DFT results

At the HSE06 level, a neutral Al monovacancy (4-fold site) in LaAl4 (I4/mmm) (25-atom supercell, La-rich conditions) (remark: doubtful: it includes the strain energy of another functional's geometry) shows a defect formation energy of -0.03 eV.